| Compound | Symmetry | System | Functional | Formation energy [eV/atom] |
|---|---|---|---|---|
| double perovskite Ba$_2$NdMoO$_6$ | I4/m, tetragonal | - | PBE | -2.70 |
| Be$_2$TcN$_3$ | Cm, monoclinic | NSP calculation | r²SCAN | -0.58 |